## TaAu2Cu [P4/mmm], (110) surface, 6.2 Å film
BLYP results
D(E) averaged from about 0.2 eV below to about 0.2 eV above E_F: 0.578 states/eV per atom